Relaxed structures from a DFT study of In on P's site near the interface of pseudomorphic In0.5Ga0.5As on InP(001)

They can include metastable forms and reference structures, such as a clean host or a free molecule. Learned potentials proposed many of the starting structures, and made any amorphous part.

A periodic cell (As112Ga48In145P79, charge +2), relaxed in HSE06:
384
Lattice="11.8138 11.8138 0 -11.8138 11.8138 0 0 0 35.5036" pbc="T T T"
As -1.54 1.563 0.753
As 1.531 4.334 0.754
As -7.448 7.47 0.753
As -1.54 7.471 0.754
As 4.369 7.472 0.753
As -4.377 10.242 0.754
As 1.531 10.242 0.756
As 7.439 10.242 0.755
As -7.444 13.381 0.753
As -1.539 13.38 0.754
As 4.368 13.378 0.755
As 1.531 16.15 0.755
As 7.436 16.147 0.755
As -4.375 16.15 0.755
As -1.541 19.284 0.755
As 1.528 22.053 0.756
Ga 2.952 2.952 2.24
In -0.002 5.905 2.19
In 5.905 5.906 2.191
Ga -2.956 8.859 2.24
Ga 2.952 8.858 2.24
Ga 8.857 8.857 2.241
In -5.909 11.813 2.191
In -0.003 11.813 2.191
In 5.904 11.812 2.191
In 11.809 11.811 2.191
Ga -2.955 14.766 2.24
Ga 2.95 14.765 2.241
Ga 8.857 14.764 2.239
In -0.003 17.719 2.191
In 5.903 17.719 2.19
Ga 2.95 20.67 2.24
As -1.6 4.451 3.676
As 4.308 4.452 3.677
As -4.312 7.359 3.677
As 1.596 7.359 3.677
As -7.507 10.358 3.676
As -1.599 10.359 3.677
As 4.307 10.359 3.678
As 10.213 10.358 3.679
As -10.218 13.266 3.676
As -4.311 13.266 3.678
As 1.595 13.266 3.679
As 7.502 13.265 3.679
As -1.599 16.266 3.679
As 4.307 16.266 3.678
As -4.312 19.173 3.679
As 1.595 19.172 3.679
In -0.001 2.953 5.123
In -5.908 8.861 5.123
In 0 8.861 5.124
In 5.906 8.861 5.125
In -5.907 14.768 5.123
In 0 14.768 5.125
In 5.906 14.768 5.125
In -0.001 20.674 5.125
Ga -2.954 5.907 5.165
Ga 2.953 5.907 5.165
Ga -8.861 11.814 5.165
Ga -2.953 11.814 5.165
Ga 2.953 11.814 5.167
Ga 8.859 11.813 5.167
Ga -2.954 17.721 5.167
Ga 2.952 17.72 5.167
As -4.323 4.423 6.611
As 1.584 4.423 6.609
As -1.584 7.392 6.61
As 4.322 7.392 6.611
As -10.23 10.33 6.611
As -4.322 10.33 6.61
As 1.584 10.33 6.611
As 7.49 10.33 6.612
As -7.491 13.299 6.609
As -1.584 13.299 6.611
As 4.322 13.299 6.612
As 10.229 13.299 6.611
As -4.323 16.237 6.611
As 1.584 16.237 6.612
As -1.585 19.206 6.612
As 4.322 19.206 6.611
In 0.002 0.002 8.079
Ga -2.952 2.955 8.079
Ga 2.956 2.956 8.076
In -5.906 5.909 8.078
In 0.002 5.909 8.076
In 5.908 5.909 8.077
Ga -8.859 8.863 8.079
Ga -2.952 8.863 8.077
Ga 2.954 8.862 8.078
Ga 8.861 8.862 8.079
In -5.904 11.817 8.075
In 0.001 11.816 8.078
In 5.908 11.816 8.079
Ga -2.952 14.769 8.078
Ga 2.954 14.769 8.079
In 0.001 17.723 8.079
As -1.589 4.434 9.544
As 4.317 4.433 9.544
As -4.313 7.387 9.544
As 1.593 7.386 9.545
As -7.495 10.342 9.543
As -1.59 10.34 9.545
As 4.316 10.339 9.546
As 10.224 10.339 9.546
As -10.219 13.294 9.543
As -4.313 13.293 9.545
As 1.593 13.292 9.546
As 7.5 13.293 9.546
As -1.591 16.246 9.545
As 4.316 16.247 9.546
As -4.314 19.199 9.546
As 1.593 19.201 9.546
In 0.005 2.959 11.008
Ga -2.949 5.912 11.008
Ga 2.957 5.911 11.009
In -5.903 8.867 11.008
In 0.003 8.865 11.009
In 5.909 8.864 11.01
Ga -8.854 11.821 11.007
Ga -2.95 11.818 11.009
Ga 2.956 11.817 11.01
Ga 8.863 11.817 11.01
In -5.903 14.772 11.009
In 0.002 14.771 11.01
In 5.909 14.771 11.01
Ga -2.952 17.723 11.01
Ga 2.955 17.725 11.01
In 0.001 20.677 11.011
As -4.318 4.443 12.477
As 1.59 4.442 12.48
As -1.58 7.382 12.479
As 4.326 7.38 12.48
As 1.587 10.348 12.48
As 7.494 10.347 12.479
As -10.223 10.352 12.473
As -4.319 10.35 12.48
As -7.485 13.29 12.481
As -1.582 13.288 12.481
As 4.325 13.287 12.48
As 10.235 13.288 12.476
As -4.32 16.254 12.481
As 1.585 16.256 12.479
As -1.584 19.191 12.48
As 4.326 19.197 12.477
Ga -2.946 2.96 13.917
Ga 2.96 2.962 13.925
Ga -8.856 8.871 13.916
Ga -2.948 8.868 13.921
Ga 2.958 8.866 13.922
Ga 8.862 8.862 13.923
Ga -2.95 14.772 13.925
Ga 2.957 14.774 13.92
In -5.901 5.916 13.958
In 0.007 5.914 13.962
In 5.911 5.911 13.965
In -11.804 11.821 13.958
In -5.9 11.822 13.965
In 0.005 11.82 13.963
In 5.913 11.819 13.962
In 0 17.723 13.965
As -1.59 4.415 15.41
As 4.315 4.416 15.421
As -4.304 7.415 15.411
As 1.604 7.412 15.415
As -7.5 10.325 15.41
As -1.593 10.322 15.415
As 4.316 10.319 15.413
As 10.23 10.315 15.402
As -10.208 13.32 15.412
As -4.303 13.319 15.421
As 1.601 13.32 15.413
As 7.514 13.319 15.405
As -1.596 16.223 15.419
As 4.314 16.232 15.405
As -4.308 19.222 15.418
As 1.597 19.234 15.401
Ga -2.949 5.912 16.844
Ga 2.967 11.828 16.844
Ga 8.881 11.82 16.829
Ga 2.958 17.741 16.83
In 0.007 2.96 16.894
Ga 2.959 5.919 16.857
In -5.904 8.868 16.892
In 0.005 8.866 16.895
In 5.907 8.864 16.903
Ga -8.857 11.818 16.852
Ga -2.944 11.82 16.857
In -5.904 14.772 16.905
In 0.003 14.768 16.904
In 5.919 14.781 16.884
Ga -2.951 17.724 16.856
In 0.003 20.678 16.9
As -4.364 4.53 18.332
As 1.546 4.525 18.341
As -1.529 7.3 18.337
As -10.276 10.432 18.337
As -4.374 10.441 18.339
As 1.543 10.438 18.331
As 7.472 10.427 18.313
As -7.439 13.204 18.342
As 4.387 13.215 18.326
As 10.294 13.198 18.326
As -4.37 16.339 18.348
As 1.531 16.366 18.313
As -1.532 19.11 18.34
As 4.369 19.121 18.326
As 4.368 7.306 18.359
As -1.524 13.197 18.358
In 2.977 14.821 19.841
In -2.934 2.957 19.864
In -5.906 5.926 19.912
In -0.001 5.904 19.927
In 5.907 5.911 19.942
In -8.862 8.865 19.888
In -2.963 8.859 19.875
In 2.956 8.897 19.899
In 8.868 8.866 19.89
In -11.809 11.814 19.935
In -5.914 11.814 19.942
In 0.034 11.817 19.945
In 5.962 11.84 19.889
In -8.862 14.763 19.895
In -2.951 14.769 19.895
In 0.004 17.729 19.937
P 1.471 1.496 21.398
P -1.465 4.407 21.389
P -4.44 7.411 21.389
P 1.46 7.427 21.415
P 7.381 7.408 21.397
P -7.382 10.317 21.398
P -1.459 10.309 21.407
P 4.489 10.355 21.357
P -4.437 13.312 21.399
P 7.404 13.327 21.381
P 1.509 13.362 21.357
P -7.38 16.226 21.399
P -1.467 16.224 21.398
P 4.448 16.246 21.381
P 1.472 19.224 21.395
P -1.465 22.132 21.395
In -3.023 5.839 22.815
In 2.916 5.877 22.84
In -2.988 11.779 22.838
In 8.877 11.827 22.84
In 3.187 12.044 22.779
In 5.972 14.833 22.848
In -2.939 17.735 22.846
In 2.965 17.736 22.839
In -0.01 2.939 22.883
In -0.262 8.611 22.898
In -5.923 8.851 22.883
In 5.941 8.908 22.865
In -8.867 11.808 22.853
In -5.923 14.754 22.886
In 0.047 14.799 22.865
In 0.005 20.679 22.888
In 1.498 10.38 24.108
P 4.439 7.369 24.298
P 7.414 10.351 24.347
P -1.49 13.295 24.297
P -4.426 16.25 24.323
P 1.488 16.274 24.346
P -1.478 19.195 24.349
P -4.427 4.437 24.381
P 1.477 4.415 24.352
P -1.631 7.23 24.424
P -10.333 10.344 24.352
P -4.448 10.34 24.352
P -7.395 13.278 24.351
P 10.333 13.281 24.356
P 4.549 13.407 24.372
P 4.421 19.191 24.355
In -0.028 5.828 25.828
In -3.036 8.831 25.829
In -5.928 11.809 25.832
In 5.953 11.834 25.799
In -8.866 14.747 25.831
In -2.981 14.791 25.833
In 2.972 14.81 25.798
In 8.859 14.751 25.832
In -5.882 17.694 25.834
In 0.002 17.736 25.827
In 5.888 17.718 25.833
In -2.938 20.677 25.826
In 2.947 20.675 25.826
In 0.001 23.623 25.827
In 3.21 8.535 26.134
In -0.329 12.057 26.13
P 1.471 1.469 27.307
P -1.49 4.399 27.333
P 4.425 4.427 27.294
P -4.466 7.368 27.334
P 7.382 7.386 27.291
P -7.392 10.333 27.307
P 4.44 10.373 27.3
P -4.436 13.285 27.295
P 1.507 13.294 27.296
P 7.386 13.283 27.321
P -1.474 16.243 27.291
P 4.421 16.246 27.32
P 1.473 19.2 27.304
P -1.473 22.15 27.305
P 1.414 7.321 27.351
P -1.547 10.273 27.356
In -0.007 2.924 28.795
In 2.959 5.845 28.834
In -2.969 5.892 28.791
In 5.935 8.847 28.805
In -5.939 8.854 28.795
In -0.005 8.856 28.844
In -8.868 11.807 28.786
In -3.019 11.82 28.836
In 2.935 11.797 28.823
In 8.87 11.807 28.787
In -5.912 14.764 28.784
In -0.014 14.792 28.802
In 5.903 14.764 28.782
In -2.956 17.718 28.782
In 2.945 17.73 28.786
In 0 20.675 28.782
P 4.418 7.388 30.247
P -7.393 13.295 30.249
P -1.486 13.291 30.247
P 4.419 13.292 30.25
P -4.428 16.234 30.245
P -1.486 19.201 30.245
P 1.463 4.395 30.277
P -1.499 7.375 30.265
P -4.456 10.311 30.278
P 1.475 10.324 30.281
P 7.39 10.334 30.259
P 10.326 13.284 30.268
P 1.484 16.236 30.257
P 7.378 16.227 30.261
P 4.409 19.199 30.268
P 1.478 22.14 30.256
In -0.01 5.898 31.729
In -5.927 11.817 31.729
In -0.016 11.818 31.734
In 5.899 11.81 31.72
In -5.906 17.714 31.715
In -0.011 17.72 31.715
In 5.898 17.715 31.718
In -0.001 23.617 31.721
In 2.957 8.846 31.772
In -2.964 8.851 31.767
In -8.858 14.75 31.766
In -2.961 14.768 31.753
In 2.949 14.76 31.757
In 8.853 14.759 31.756
In -2.954 20.663 31.754
In 2.941 20.673 31.759
P -1.481 4.443 33.208
P 4.434 4.449 33.201
P -4.446 7.353 33.208
P 1.465 7.354 33.207
P -7.389 10.354 33.21
P -1.48 10.353 33.207
P 4.433 10.354 33.206
P 10.336 10.35 33.203
P -10.348 13.26 33.209
P -4.439 13.268 33.201
P 1.466 13.267 33.206
P 7.37 13.263 33.203
P -1.476 16.26 33.2
P 4.429 16.258 33.203
P -4.441 19.172 33.2
P 1.462 19.169 33.203
In -0.004 2.948 34.662
In -2.96 5.901 34.711
In 2.952 5.9 34.711
In -5.913 8.857 34.662
In -0.004 8.857 34.665
In 5.906 8.856 34.663
In -8.866 11.809 34.716
In -2.961 11.813 34.711
In 2.949 11.81 34.711
In 8.855 11.808 34.706
In -5.908 14.766 34.661
In -0.006 14.767 34.663
In 5.901 14.762 34.661
In -2.958 17.716 34.707
In 2.947 17.716 34.706
In -0.007 20.667 34.661

A periodic cell (As112Ga48In145P79, charge +1, net moment 3 μB), relaxed in HSE06:
384
Lattice="11.8138 11.8138 0 -11.8138 11.8138 0 0 0 35.5036" pbc="T T T"
As -1.536 1.57 0.754
As 1.533 4.339 0.753
As -7.442 7.476 0.755
As -1.536 7.476 0.752
As 4.37 7.477 0.752
As -4.373 10.245 0.753
As 1.534 10.246 0.753
As 7.442 10.248 0.753
As -7.443 13.383 0.754
As -1.536 13.383 0.752
As 4.371 13.384 0.753
As -4.373 16.153 0.755
As 1.536 16.153 0.753
As 7.441 16.153 0.755
As -1.535 19.291 0.754
As 1.534 22.06 0.763
In -0.003 0.003 2.19
Ga -2.954 2.954 2.238
Ga 2.952 2.954 2.237
In -5.908 5.907 2.188
In -0.001 5.907 2.187
In 5.905 5.909 2.187
Ga -8.86 8.86 2.24
Ga -2.954 8.861 2.237
Ga 2.952 8.861 2.237
Ga 8.859 8.862 2.237
In -5.908 11.814 2.187
In -0.002 11.815 2.186
In 5.906 11.815 2.187
Ga -2.954 14.768 2.237
Ga 2.953 14.768 2.237
In 0 17.721 2.187
As -1.598 4.454 3.678
As 4.308 4.455 3.676
As -4.31 7.36 3.677
As 1.596 7.361 3.677
As -7.504 10.361 3.678
As -1.598 10.361 3.676
As 4.308 10.361 3.677
As 10.214 10.361 3.678
As -10.217 13.269 3.678
As -4.311 13.267 3.676
As 1.596 13.267 3.676
As 7.503 13.268 3.677
As -1.598 16.268 3.676
As 4.309 16.268 3.678
As -4.311 19.175 3.676
As 1.597 19.173 3.678
In -0.001 2.954 5.122
In -5.907 8.86 5.122
In -0.002 8.861 5.122
In 5.905 8.861 5.121
In -5.908 14.768 5.121
In -0.001 14.767 5.121
In 5.906 14.767 5.122
In -0.001 20.675 5.122
Ga -2.955 5.907 5.165
Ga 2.952 5.907 5.164
Ga -8.861 11.814 5.164
Ga -2.955 11.814 5.163
Ga 2.952 11.814 5.164
Ga 8.858 11.814 5.165
Ga -2.955 17.721 5.162
Ga 2.952 17.721 5.165
As -4.324 4.422 6.611
As 1.583 4.423 6.61
As -1.586 7.392 6.611
As 4.321 7.392 6.61
As -10.231 10.33 6.61
As -4.323 10.329 6.61
As 1.582 10.329 6.61
As 7.489 10.33 6.61
As -7.492 13.299 6.61
As -1.586 13.299 6.609
As 4.321 13.299 6.61
As 10.228 13.299 6.61
As -4.324 16.237 6.609
As 1.583 16.236 6.61
As -1.586 19.206 6.609
As 4.322 19.206 6.61
In -0.001 0 8.076
Ga -2.955 2.953 8.078
Ga 2.952 2.954 8.076
In -5.908 5.907 8.077
In -0.001 5.907 8.076
In 5.905 5.907 8.076
Ga -8.861 8.861 8.077
Ga -2.955 8.861 8.077
Ga 2.952 8.86 8.077
Ga 8.858 8.861 8.076
In -5.907 11.814 8.075
In -0.002 11.814 8.076
In 5.905 11.814 8.076
Ga -2.955 14.768 8.076
Ga 2.951 14.768 8.077
In -0.002 17.72 8.075
As -1.592 4.43 9.544
As 4.314 4.431 9.543
As -4.317 7.383 9.544
As 1.59 7.383 9.544
As -7.498 10.338 9.543
As -1.594 10.338 9.544
As 4.313 10.337 9.544
As 10.22 10.337 9.543
As -10.223 13.291 9.543
As -4.316 13.291 9.544
As 1.589 13.291 9.544
As 7.497 13.289 9.544
As -1.593 16.245 9.543
As 4.313 16.245 9.544
As -4.317 19.198 9.543
As 1.59 19.197 9.542
In -0.001 2.953 11.009
Ga -2.955 5.907 11.009
Ga 2.952 5.906 11.009
In -5.908 8.861 11.009
In -0.003 8.859 11.008
In 5.905 8.86 11.009
Ga -8.86 11.815 11.007
Ga -2.955 11.814 11.01
Ga 2.951 11.814 11.008
Ga 8.859 11.813 11.009
In -5.908 14.767 11.008
In -0.003 14.768 11.009
In 5.904 14.766 11.008
Ga -2.955 17.721 11.008
Ga 2.951 17.722 11.009
In -0.003 20.673 11.007
As -4.324 4.436 12.476
As 1.584 4.436 12.479
As -1.586 7.375 12.479
As 4.322 7.375 12.479
As -10.23 10.344 12.47
As -4.325 10.345 12.479
As 1.582 10.344 12.477
As 7.491 10.343 12.478
As -7.491 13.283 12.477
As -1.586 13.284 12.479
As 4.321 13.282 12.478
As 10.229 13.282 12.478
As -4.324 16.251 12.476
As 1.582 16.253 12.478
As -1.586 19.189 12.479
As 4.321 19.191 12.478
Ga -2.955 2.953 13.92
Ga 2.954 2.953 13.923
Ga -8.864 8.864 13.917
Ga -2.957 8.859 13.922
Ga 2.952 8.861 13.921
Ga 8.861 8.86 13.924
Ga -2.956 14.769 13.922
Ga 2.952 14.769 13.921
In -0.001 5.905 13.963
In 5.908 5.906 13.963
In -11.811 11.811 13.958
In -5.908 11.815 13.965
In -0.002 11.814 13.963
In 5.908 11.814 13.962
In -0.001 17.722 13.966
In 5.906 17.719 13.961
As -1.599 4.405 15.41
As 4.312 4.406 15.412
As -4.313 7.405 15.41
As 1.597 7.406 15.41
As -7.511 10.317 15.408
As -1.6 10.314 15.411
As 4.31 10.314 15.41
As 10.223 10.312 15.408
As -10.214 13.307 15.408
As -4.311 13.317 15.412
As 1.596 13.315 15.41
As 7.505 13.313 15.41
As -1.601 16.223 15.413
As 4.308 16.222 15.41
As -4.308 19.218 15.413
As 1.594 19.227 15.408
Ga -2.959 5.902 16.847
Ga 2.955 5.907 16.847
Ga -2.955 11.816 16.848
Ga 2.957 11.819 16.844
Ga 8.871 11.816 16.842
Ga 2.955 17.732 16.841
In -0.004 2.942 16.89
In -5.92 8.857 16.89
In -0.006 8.855 16.895
In 5.905 8.857 16.897
Ga -8.862 11.813 16.856
In -5.907 14.768 16.906
In -0.005 14.767 16.897
In 5.909 14.769 16.897
Ga -2.953 17.722 16.858
In 0.001 20.676 16.906
As -4.373 4.521 18.34
As 1.544 4.501 18.319
As -1.54 7.288 18.335
As 4.375 7.287 18.338
As -10.278 10.429 18.343
As -4.395 10.438 18.319
As 1.534 10.428 18.325
As 7.463 10.417 18.318
As -7.443 13.199 18.341
As -1.54 13.202 18.338
As 4.373 13.201 18.336
As 10.281 13.196 18.339
As -4.372 16.336 18.344
As 1.522 16.358 18.318
As -1.535 19.107 18.342
As 4.368 19.108 18.339
In 0.002 0 19.944
In -2.951 2.952 19.889
In -5.909 5.909 19.937
In -0.008 5.867 19.905
In 5.909 5.907 19.946
In -8.86 8.862 19.897
In -2.994 8.853 19.855
In 2.951 8.865 19.872
In -5.913 11.815 19.945
In 0.004 11.811 19.921
In 5.949 11.825 19.903
In -8.861 14.762 19.898
In -2.954 14.77 19.899
In 2.963 14.811 19.852
In 0.001 17.728 19.946
In -2.947 20.676 19.899
P 1.457 13.361 21.35
P 1.471 1.497 21.4
P -1.471 4.404 21.398
P -4.44 7.405 21.397
P 1.485 7.362 21.355
P 7.38 7.406 21.398
P -7.379 10.316 21.4
P -1.516 10.33 21.353
P 4.483 10.303 21.352
P -4.438 13.312 21.397
P 7.384 13.314 21.399
P -7.378 16.221 21.397
P -1.47 16.226 21.397
P 4.437 16.228 21.397
P 1.472 19.222 21.401
P -1.467 22.131 21.401
In -0.169 8.693 22.726
In 3.123 11.986 22.674
In -2.981 5.88 22.844
In -0.002 2.946 22.892
In 2.949 5.886 22.862
In -5.914 8.858 22.892
In 5.928 8.867 22.899
In -8.861 11.813 22.858
In -2.975 11.81 22.862
In 8.869 11.818 22.855
In -5.912 14.762 22.892
In 0.006 14.789 22.899
In 5.932 14.793 22.884
In -2.947 17.728 22.856
In 2.957 17.729 22.854
In 0.003 20.677 22.897
P 4.464 7.34 24.338
In 1.488 10.349 24.347
P -1.518 13.322 24.338
P -4.424 16.252 24.338
P -4.425 4.437 24.369
P 1.483 4.426 24.354
P -1.523 7.336 24.37
P -10.331 10.346 24.353
P -4.437 10.345 24.353
P 7.402 10.345 24.353
P -7.39 13.283 24.352
P 4.46 13.318 24.367
P 10.334 13.283 24.355
P 1.482 16.264 24.353
P -1.48 19.193 24.352
P 4.424 19.192 24.355
In -2.948 2.948 25.833
In -5.913 5.913 25.834
In 0.005 5.885 25.827
In -8.862 8.863 25.829
In -2.976 8.865 25.827
In -11.811 11.812 25.829
In -5.914 11.817 25.834
In 5.928 11.809 25.826
In -8.857 14.76 25.834
In -2.978 14.794 25.842
In 2.948 14.789 25.826
In -5.88 17.696 25.843
In -0.002 17.73 25.835
In -2.945 20.672 25.834
In 3.12 8.693 26.003
In -0.167 11.979 26.002
P 1.476 1.475 27.304
P -1.475 4.428 27.308
P -4.435 7.384 27.308
P -7.384 10.338 27.304
P -4.436 13.292 27.307
P 7.384 13.29 27.308
P -7.381 16.24 27.307
P 4.431 16.246 27.308
P -1.476 16.25 27.308
P -4.426 19.198 27.308
P 1.476 19.201 27.305
P -1.472 22.152 27.305
P 1.461 7.339 27.35
P -1.521 10.323 27.35
P 4.476 10.351 27.35
P 1.489 13.335 27.35
In 0.001 2.947 28.782
In -2.955 5.906 28.781
In 2.963 5.869 28.822
In -5.913 8.861 28.782
In 0.002 8.864 28.805
In 5.946 8.852 28.822
In -8.861 11.813 28.782
In -2.992 11.824 28.822
In 2.951 11.812 28.806
In 8.867 11.814 28.782
In -5.909 14.766 28.79
In -0.009 14.806 28.822
In 5.908 14.768 28.781
In -2.95 17.724 28.791
In 2.953 17.727 28.782
In 0.002 20.676 28.782
P -1.481 1.484 30.255
P -4.425 4.423 30.252
P 1.474 4.403 30.274
P -7.39 7.392 30.255
P -1.486 7.388 30.257
P 4.428 7.388 30.26
P -10.331 10.331 30.253
P -4.445 10.323 30.274
P 1.482 10.331 30.266
P 7.409 10.338 30.275
P -7.392 13.296 30.255
P -1.486 13.302 30.26
P 4.428 13.301 30.258
P -4.425 16.238 30.255
P 1.49 16.257 30.274
P -1.479 19.209 30.257
In 0.001 -0.001 31.711
In -2.953 2.954 31.747
In -5.907 5.907 31.71
In -0.003 5.906 31.717
In -8.862 8.862 31.748
In -5.919 11.816 31.724
In -0.005 11.819 31.72
In 5.909 11.817 31.718
In -5.903 17.717 31.719
In -0.002 17.734 31.725
In -2.955 8.858 31.755
In 2.958 8.857 31.758
In -8.858 14.755 31.762
In -2.958 14.772 31.757
In 2.956 14.769 31.755
In -2.941 20.673 31.763
P -1.474 4.45 33.203
P 4.436 4.45 33.205
P -4.438 7.36 33.204
P 1.47 7.362 33.204
P -7.384 10.356 33.209
P -1.473 10.358 33.204
P 4.437 10.36 33.204
P 10.35 10.362 33.209
P -10.346 13.263 33.209
P -4.439 13.27 33.205
P 1.471 13.271 33.204
P 7.379 13.273 33.204
P -1.471 16.268 33.205
P 4.439 16.267 33.204
P -4.434 19.177 33.206
P 1.474 19.183 33.209
In -0.001 2.953 34.656
In -2.955 5.906 34.705
In 2.953 5.906 34.705
In -5.908 8.859 34.657
In -0.001 8.861 34.657
In 5.908 8.861 34.658
In -8.864 11.811 34.711
In -2.956 11.814 34.705
In 2.953 11.814 34.705
In 8.861 11.816 34.704
In -5.907 14.768 34.66
In 0 14.77 34.658
In 5.908 14.769 34.658
In -2.954 17.721 34.707
In 2.955 17.722 34.704
In 0.003 20.678 34.664
